wurtzite InP (P63mc), (10-10) surface, 14.2 Å film | HSE06@PBE | electron affinity 3.76 eV [experimental value: InP (F-43m): electron affinity 4.4 eV (approximate value)]
BiSbTe3 (C2/m, monoclinic), ultrathin sheet, number of layers: 2 | HSE | electron affinity 4.29 eV
Hg5STe4 (Imm2, orthorhombic), (1 0 0) facet, thickness t = 9.1 Å | PBE+D3 | electron affinity 4.03 eV
TaAlN2O (Cc, monoclinic), (0 1 0) facet, thickness t = 9.2 Å | r²SCAN | electron affinity 3.48 eV
ZnMgO2 (P4/mmm, tetragonal), (1 1 0) facet, thickness t = 10.6 Å | HSE06@PBE | electron affinity 2.86 eV
SnGeBi4Te8 (Cm, monoclinic), ultrathin sheet, 1L nanosheet | PBE+D3(BJ) (remark: doubtful) | electron affinity 4.83 eV
AlGaInAs3 (P3m1, trigonal), (11-20) facet, thickness t = 4.2 Å | HSE | electron affinity 3.32 eV
Zn4S3Te (P3m1, trigonal), (11-20) facet, thickness t = 9.8 Å | PBE0@PBE | electron affinity 2.87 eV
wurtzite SiGe, (11-20) facet, 9.8 Å thick hydrogen-passivated film | HSE06@PBE | electron affinity 2.99 eV
BiSbTeSe2, ultrathin sheet | GGA-PBEsol (remark: doubtful) | electron affinity 5.08 eV
magnesium metatitanate, (0001)-cut slab, approx. thickness 9 Å, Ge instead of the outermost Ti | rev-vdW-DF2 | electron affinity 4.09 eV
4H-carborundum (P6_3mc, hexagonal), (10-10) facet, 8.0 Å thick hydrogen-passivated film | r²SCAN | electron affinity 2.08 eV
Mo3W2S3Se7 (Cm, monoclinic), ultrathin sheet, 1L nanosheet | rVV10 (remark: doubtful) | electron affinity 4.10 eV
KSbO3 (R-3), (10-11) surface, 4.5 Å film | r2SCAN+D3(BJ) | electron affinity 2.75 eV
WSTe (R3m, rhombohedral), ultrathin sheet, 1L nanosheet | PBE+D3(BJ) (remark: doubtful) | electron affinity 4.40 eV
Zn2MgO3 (Immm, orthorhombic), (0 0 1) facet, thickness t = 13.5 Å | GGA-PBE | electron affinity 4.59 eV